Task: estimate the DFT (r2SCAN) result for a Ga atom (bonded to 4 O; 3.54 Å from the defect) at an O vacancy holding two H (charge +2; as one H on metal and a hydroxyl; the missing O was bonded to 2 Ga and 1 Zn; nearest metals Ga at 1.8 Å, Ga at 1.9 Å, Zn at 2.5 Å, Zn at 3.9 Å and Ga at 3.9 Å) in am-InGaZnO4 (remark: not checked against measurements; a learned potential made the glass; without the cell's charged background, about 0.2 eV higher per unit of positive charge; with the core hole its sign may differ).
Answer: initial-state Ga 1s binding-energy shift (relative to its element's mean in the defect-free film) 0.02 eV and initial-state Ga 1s binding-energy shift (relative to the same atom without the defect) 0.04 eV